Calculated properties

* tetragonal Ga$_{2}$InP$_{2}$As (I$\bar{4}$m2): HSE calculated band gap 1.40 eV